Calculations on MoC2 [P6_222, no. 180] with PET-MAD-S 1.6 (machine-learned potential) yield an atomic volume of 8.9 Å³/atom.